| Formula | System | Theory | Remark | A_iso(¹³C) [MHz] | Dipolar ¹³C hyperfine coupling constant T (A∥ = a_iso + 2T) [MHz] | Spin density integrated over the atom's Voronoi cell [electrons] |
|---|---|---|---|---|---|---|
| 4H-carborundum | F_i–F_i pair, 4H polytype, charge -1, spin 1/2, about Cs symmetry, nucleus: C with 3 Si at 1.81 to 1.86 Å, with the most spin | PBEsol on HSE06 geometries | this charge is never the stable one | 63.3 | 62.3 | 0.637 |